Calculated properties

rev-vdW-DF2 predicts that the transition state for diffusion of O into the N-terminated ε-TaN(10-11) surface (O areal density 1.2 × 10¹⁴ cm⁻², lowest-energy subsurface site no deeper than 2.15 Å ↔ lowest-energy site at 2.15–4.3 Å depth) (remark: the saddle leads to a state with a displaced host atom) has an O height above the topmost atoms of the clean surface of -1.41 Å, a distance from the oxygen atom to its nearest tantalum neighbor of 1.97 Å and an O Bader charge of -1.25 e.

rev-vdW-DF2 gives the TS geometry for migration of atomic oxygen into the NbSi₂(10-12) surface terminated by Si (O areal density 1.0 × 10¹⁴ cm⁻², lowest-energy subsurface site no deeper than 2.15 Å ↔ lowest-energy site at 2.15–4.3 Å depth) an O height above the topmost atoms of the clean surface of -2.51 Å, a distance from the oxygen atom to its nearest silicon neighbor of 1.69 Å, a distance from the oxygen atom to its nearest niobium neighbor of 2.02 Å and an O Bader charge of -1.43 e.

rev-vdW-DF2 predicts that Al/Ru-terminated RuAl(110) with O at the transition state for inward diffusion (1.3 O atoms per nm², between the lowest-energy surface and subsurface (depth ≤ 2.15 Å) sites) has an O height above the topmost atoms of the clean surface of -0.67 Å, a distance from the oxygen atom to its nearest aluminum neighbor of 1.83 Å, a distance from the oxygen atom to its nearest ruthenium neighbor of 2.13 Å and an O Bader charge of -1.44 e.